crystal & system & method & mixing enthalpy ΔH_mix with respect to MoVS4 and MoNbS4 in the same 2D structure [meV per atom] \\
\hline
Mo3Nb2VS12 & sheet & PBE & 2.178 \\